Simulation summary

Compound & Symmetry & Case & Theory & Remark & Result \\
\hline
Al$_{8}$PAs$_{5}$Sb$_{2}$ & No. 8 & neutral point defect V$_{\mathrm{Al}}$ (site 4 of 8), 32-atom cell, from the pure elements & AM05 & doubtful: it includes the strain energy of another functional's geometry & energy of formation 2.85 eV \\
Mg3Y3Ir2Au & - & (10-10) film, about 13 Å thick (on the ordered crystal's own axes) & GGA-PBEsol & - & cell parameter a 3.985 Å; lattice parameter b 7.327 Å; nearest-neighbor distance averaged over all atoms 2.724 Å; height difference Δz between the highest and lowest atoms 11.39 Å \\
FrRbSb3 & Fmmm & neutral Sb vacancy (site 1 of 2), 30-atom cell, from the pure elements & HSE & doubtful: it includes the strain energy of another functional's geometry & energy of formation 1.49 eV \\
Fr2AsOF5 & I4mm & (100) surface, 9.5 Å film & LDA & doubtful: it includes the strain energy of another functional's geometry & surface energy per unit area 0.17 J/m² \\
PtAl4Si & R-3m & (10-10) surface, 6.1 Å film & r²SCAN & - & electron work function 4.38 eV \\
Mg2SeTe & P4/mmm & (110) surface, 8.6 Å film & GGA-PBEsol & - & ionization potential 5.25 eV \\
Ag$_{4}$GaSn & No. 12 & neutral point defect V$_{\mathrm{Ga}}$, 24-atom cell & HSE & - & density of states within about 0.4 eV of the Fermi energy 0.264 states/eV per atom \\
Nb$_{5}$Te$_{4}$ & No. 87 & point defect Na$_{\mathrm{Nb}}$ (12-fold site), 1 in 15 & HSE & - & density of states within about 0.4 eV of the Fermi energy 0.504 states/eV per atom \\
Fe3Pt4PdNi4 & Pm & neutral Pd-on-Fe antisite (next to 6 Ni, 2 Pd and 4 Pt), 24-atom cell, from the pure elements & MACE-MPA-0 (machine-learned potential) & - & energy of formation 0.46 eV \\
RhSbO4 & P21/c & (010) surface, 9.2 Å film & MS-PBEl & doubtful: it includes the strain energy of another functional's geometry & surface energy per unit area 1.21 J/m² \\
CaZnSn & Pnma & (001) surface, 7.9 Å film & r²SCAN & - & density of states within about 0.2 eV of the Fermi energy 0.186 states/eV per atom \\
SrV$_{3}$O$_{8}$(110) surface & No. 12 & 9.3 Å film & SOGGA & - & calculated band-gap energy 0.38 eV \\
Cs$_{2}$IrFCl$_{5}$(100) surface & No. 107 & 7.1 Å film & GGA-PBEsol & - & density of states within about 0.2 eV of the Fermi energy 0.808 states/eV per atom; DOS spin polarization near E$_{F}$ -87.99 %; highest spin magnetic moment among all atomic sites 0.483 μ_B \\
ScRhCuSi2 & I-4m2 & neutral Si-on-Rh antisite, 25-atom cell & r²SCAN & - & density of states within about 0.4 eV of the Fermi energy 0.435 states/eV per atom \\
Y5Si3 & Fmmm & Ge substituting for Si (10-fold site), 1 in 12 & OFR2 & - & density of states within about 0.4 eV of the Fermi energy 1.056 states/eV per atom \\
Ba2Zn2Al & C2/m & - & GGA-PBEsol & - & density of states within about 0.2 eV of the Fermi energy 0.790 states/eV per atom; polycrystalline shear modulus in the Voigt-Reuss-Hill approximation 12.74 GPa; Hill-averaged Young's modulus 32.86 GPa; Poisson's ratio (Hill) 0.290; longitudinal acoustic velocity (polycrystalline average) 2.895 km/s; shear sound speed (polycrystalline) 1.575 km/s \\